Computed values

Crystal & Symmetry & Functional & Remark & Highest-frequency Γ mode without LO–TO splitting [1/cm] \\
\hline
dinickel silicide & I4/mmm & PBEsol & without LO-TO splitting & 416 \\
ordered In$_{0.25}$Ga$_{0.5}$Al$_{0.25}$P & I$\bar{4}$2m & PET-OMAD-S (machine-learned potential) & without LO-TO splitting & 435 \\